Simulation summary

Crystal	Space group	Theory	Result
SnCs4O4	C2/m, No. 12	DFT-HSE06	calculated E_g (direct) 2.735 eV
TaYGe	P4/nmm, No. 129	MACE-MPA-0 (machine-learned potential)	ΔH_f -0.61 eV/atom